Computed values

a-InGaZnO4 model prepared by cooling at 270 K/ps, Zn atom (bonded to 4 O; 3.68 Å from the defect) at an O vacancy (charge 0; the missing O was bonded to 1 In, 1 Ga and 1 Zn; nearest metals Ga at 1.6 Å, In at 2.4 Å, Zn at 2.5 Å, Zn at 2.8 Å and In at 3.0 Å); LAK on r2SCAN geometries (remark: such values missed their lab check; a learned potential made the glass; it may ionize in a larger cell); quadrupole coupling C_Q of ⁶⁷Zn: 19.3 MHz